- antifluorite potassium telluride, shear strain of +4.5% between the [001] and [110] directions: AM05 elastic strain energy 1.893 meV per atom, shear stress component 0.294 GPa
- Ba2ZnN2 in I4/mmm, -3% biaxial strain in the (100) plane, other dimensions held: LDA elastic strain energy 20.76 meV per atom, ⟨σ_∥⟩ (tension positive) -5.533 GPa
- FeSi-type ruthenium monosilicide in P2₁3, cubic, (110) in-plane biaxial strain of +1.5%, no out-of-plane cell relaxation: MACE-MPA-0 (machine-learned potential) elastic strain energy 7.944 meV per atom, ⟨σ_∥⟩ (tension positive) 5.968 GPa
- cubic ZnMn₂Se₄ in Fd3̄m, cubic, uniaxial [001] strain of +1.5%, laterally clamped: SevenNet-l3i5 (machine-learned potential) elastic strain energy 1.178 meV per atom, tension-positive uniaxial stress 1.140 GPa
- orthorhombic zirconium disilicide (ZrSi₂) in Cmcm, orthorhombic, +0.5% biaxial strain parallel to (001): SevenNet-l3i5 (machine-learned potential) elastic strain energy 0.522 meV per atom, ⟨σ_∥⟩ (tension positive) 0.990 GPa
- trigonal Ga₂AlP₃ in P3m1, trigonal, uniaxial strain ∥ [0001]: -1%: GFN1-xTB (tight binding) elastic strain energy 0.790 meV per atom, tension-positive uniaxial stress -1.173 GPa
- monoclinic Ti₂IrNiSi₂ in P2₁/m, monoclinic, uniaxial strain ∥ [001]: +1.5%: PET-OMat-S (machine-learned potential) elastic strain energy 2.014 meV per atom, tension-positive uniaxial stress 3.151 GPa
- monoclinic MgZnW₂O₈ in P2, monoclinic, -1% biaxial strain parallel to (001): MACE-MPA-0 (machine-learned potential) elastic strain energy 1.653 meV per atom, ⟨σ_∥⟩ (tension positive) -2.379 GPa
- Y3In2Al3N8 in Cm, -1.6% biaxial strain in the (001) plane: SevenNet-0 (machine-learned potential) elastic strain energy 2.450 meV per atom, ⟨σ_∥⟩ (tension positive) -3.343 GPa
- trigonal Sn₄Ge₇Si in P3m1, trigonal, -0.8% biaxial strain parallel to (0001): PET-OMAD-S (machine-learned potential) elastic strain energy 1.089 meV per atom, ⟨σ_∥⟩ (tension positive) -0.825 GPa
- cubic Sn₃SiGe₄ in P4̄3m, cubic, +2.4% biaxial strain parallel to (001): GFN1-xTB (tight binding) elastic strain energy 7.413 meV per atom, ⟨σ_∥⟩ (tension positive) 1.784 GPa
- monoclinic HfTaC₂ in Cm, monoclinic, -2% biaxial strain parallel to (001): MACE-MPA-0 (machine-learned potential) elastic strain energy 22.30 meV per atom, ⟨σ_∥⟩ (tension positive) -15.62 GPa
- tetragonal Sr₂MnCoO₆ in P4/mmm, tetragonal, (110) in-plane biaxial strain of -1.5%, no out-of-plane cell relaxation: PET-OMat-S (machine-learned potential) elastic strain energy 5.013 meV per atom, ⟨σ_∥⟩ (tension positive) -4.880 GPa
- Cd2SSe in P-4m2, +4.5% biaxial strain in the (001) plane: PET-OMat-S (machine-learned potential) elastic strain energy 14.92 meV per atom, ⟨σ_∥⟩ (tension positive) 1.872 GPa
- rhombohedral Zn₅S₃Se₂ in R3m, rhombohedral, uniaxial strain ∥ [11̄00]: +1%: PBE elastic strain energy 0.555 meV per atom, tension-positive uniaxial stress 0.815 GPa
- WMoSe₄, 2D slab, in-plane ε_xx = ε_yy = +4.5%: SevenNet-0 (machine-learned potential) elastic strain energy 49.61 meV per atom, avg. in-plane σ_2D (tension > 0) 5.074 N/m